According to r2SCAN shifted to the HSE06 gap + spin-orbit coupling, trigonal K2Pb2Ti2O7 (P-3, #147) has a n_o(589 nm) of 2.04 and a refractive index for 589 nm light polarised parallel to the c-axis of 1.92.
At the r2SCAN shifted to the HSE06 gap level, monoclinic Rb4PaF10 (C2/m, #12) shows a refractive index (589 nm, 22° from c) of 1.45, a refractive index for 589 nm light polarised at an angle of 21° to the a-axis of 1.45 and a n (E ∥ b, λ = 589 nm) of 1.55.
At the r2SCAN shifted to the HSE06 gap level, rhombohedral Na4MgNp3N8 (R-3m, #166) shows a n_o(589 nm) of 3.02 and a refractive index for 589 nm light polarised parallel to the c-axis of 2.32.
According to r2SCAN+rVV10 shifted to the HSE06 gap, C14H4O6 (P21/c) has a refractive index (589 nm, 7° from c) of 2.07, a refractive index (589 nm, nearly ⊥ bc plane) of 2.35 and a n (E ∥ b, λ = 589 nm) of 2.35.
At the r2SCAN+rVV10 shifted to the HSE06 gap level, monoclinic BaFe2Se3 (Pm, #6) shows a refractive index (589 nm, 29° from c) of 3.06, a refractive index for 589 nm light polarised at an angle of 45° to the a-axis of 3.69 and a n (E ∥ b, λ = 589 nm) of 3.93.
At the r2SCAN shifted to the HSE06 gap + spin-orbit coupling level, trigonal CsPaH2F8 (P-3, #147) shows a n_o(589 nm) of 1.45 and a refractive index for 589 nm light polarised parallel to the c-axis of 1.48.
At the r2SCAN shifted to the HSE06 gap level, orthorhombic CaMnPa2O8 (Cmmm, #65) shows an index of refraction along a at a wavelength of 589 nm of 2.44, a n (E ∥ b, λ = 589 nm) of 2.22 and a refractive index for 589 nm light polarised parallel to the c-axis of 2.37.
According to r2SCAN+rVV10 shifted to the HSE06 gap, triclinic C16H18N2O9 (P1, #1) has a refractive index for 589 nm light polarised at an angle of 24° to the a-axis of 1.50, a refractive index (589 nm, 15° from c) of 1.89 and a n(589 nm) at 33° from the b axis of 1.97.
According to r2SCAN+rVV10 shifted to the HSE06 gap, monoclinic C15H18ClNO (P2_1, #4) has a refractive index (589 nm, 26° from c) of 1.65, a refractive index for 589 nm light polarised at an angle of 50° to the a-axis of 1.75 and a n (E ∥ b, λ = 589 nm) of 1.82.
According to r2SCAN+rVV10 shifted to the HSE06 gap, monoclinic CdSbI (P2_1/m, #11) has a refractive index (589 nm, 27° from c) of 2.98, a n (E ∥ b, λ = 589 nm) of 3.08 and a refractive index for 589 nm light polarised at an angle of 17° to the a-axis of 3.15.
At the r2SCAN+rVV10 shifted to the HSE06 gap level, monoclinic KVBr2F4 (C2/m, #12) shows a refractive index for 589 nm light polarised at an angle of 5° to the a-axis of 2.07, a n (E ∥ b, λ = 589 nm) of 1.72 and a refractive index approximately perpendicular to (001) at a wavelength of 589 nm of 2.02.
According to r2SCAN shifted to the HSE06 gap, RaReO4 (I41/a) has a n_o(589 nm) of 2.15 and a refractive index for 589 nm light polarised parallel to the c-axis of 2.11.
At the r2SCAN+rVV10 shifted to the HSE06 gap level, triclinic C3H9Cl2N5 (P-1, #2) shows a refractive index (589 nm, 34° from c) of 1.57, a n(589 nm) at 9° from the b axis of 1.76 and a refractive index for 589 nm light polarised at an angle of 38° to the a-axis of 1.86.
According to r2SCAN+rVV10 shifted to the HSE06 gap, C15H12ClFN2O5 (P-1) has a refractive index for 589 nm light polarised at an angle of 36° to the a-axis of 1.59, a n(589 nm) at 25° from the b axis of 1.91 and a refractive index (589 nm, 48° from c) of 2.08.
According to r2SCAN+rVV10 shifted to the HSE06 gap, monoclinic K3Mg2PaSe6 (C2/m, #12) has a refractive index at 589 nm normal to the ab plane of 2.28, a n (E ∥ b, λ = 589 nm) of 2.44 and an index of refraction along a at a wavelength of 589 nm of 2.44.
At the r2SCAN+rVV10 shifted to the HSE06 gap level, monoclinic C8H14B2F8N2 (P2_1/c, #14) shows a n (E ∥ b, λ = 589 nm) of 1.51, a refractive index (589 nm, 48° from c) of 1.54 and a refractive index for 589 nm light polarised at an angle of 17° to the a-axis of 1.63.